Within r²SCAN+D3(BJ), 1T-PtSe2 (-0.5% uniaxial strain along [11-20]) is found to have a unit-cell edge length a of 3.732 Å, a cell length c of 5.230 Å, a ρ of 9.325 g/cm³, a mean nearest-neighbor separation of 2.511 Å, a minimum first-shell distance around Se of 2.511 Å and a maximum distance from Se to its first-shell neighbors of 2.515 Å. As measured, unstrained PtSe2 (CdI2 type, P-3m1) has a = 3.73, c = 5.07 Å (X-ray diffraction). As measured, unstrained PtSe2 (P-3m1) has a density of 9.53 g/cm³.
Within OFR2, monoclinic HfZrW2C4 (P2/m) is found to have a theoretical Eg of 0.00 eV.